Calculated properties

We ran r2SCAN+DMFT at 600 K with a fixed double counting, paramagnetic on o-Ni$_{4}$B$_{3}$ and found that its paramagnet's gap by DMFT is 0.0 eV, its mass enhancement by DMFT is 1.20, its electronic heat capacity coefficient γ by DMFT, per formula unit is 7.8 mJ/(mol K²), its largest instantaneous local moment along one axis by DMFT is 1.04 μB and its paramagnet's largest lasting local moment along one axis by DMFT is 0.04 μB.